YPt5Al2 (Fmmm); r²SCAN; atomic volume: 15.8 A^3/atom
CaAuAs, (11-20) film, about 11 Å thick (on the ordered crystal's own axes), with Bi for the outermost As; HSE (remark: doubtful); vacuum work function: 3.60 eV
MgLaPt2Al2 (P-3m1), Mn substituting for Mg, 1 in 6; PET-OMat-S (machine-learned potential); energy of substitution: 0.44 eV
Ba3TcO6 (C2/m); MACE-MPA-0 (machine-learned potential) (remark: without LO-TO splitting); highest-frequency Γ mode without LO–TO splitting: 679 cm-1
Ti6AlCdP (P-62c); rMS-RPBEl; D(E) averaged from about 0.4 eV below to about 0.4 eV above EF: 1.083 states/eV per atom; mixing energy relative to Ti6Cd2P and Ti6Al2P in the P-62m structure: 11.08 meV per atom
LaSc5Zn4 (P4/mmm), (101) surface plane, 9.8 Å thick; HSE (remark: doubtful: it includes the strain energy of another functional's geometry); surface energy per unit area: 1.36 J/m2
LiZrRhSn (F-43m), (110) surface plane, 4.5 Å thick; r²SCAN; electron affinity (EA): 2.81 eV
RhCu2Al3 (P-3m1), neutral Al vacancy (8-fold site), 36-site supercell, all Δμ = 0 relative to the elemental phases; GGA-PBEsol (remark: doubtful); E_form: 1.74 eV